Compound	Space group	Case	Method	Remark	Result
diamond cubic Si	Fd-3m, #227	B–Mn defect pair (B(Si)–Mn(i))	r²SCAN	at or just beyond a band edge in HSE06	transition level above valence band (0/-1) 0.76 eV
Cd4OS3	Pmn21, #31	(110) face, terminated by S over Cd and S	r²SCAN	-	surface energy 0.48 J/m²